NbZr$_{2}$HfS$_{8}$ (Pmm2, No. 25) was studied in GGA-PBEsol, where its volume per atom equals 23 Å³/atom.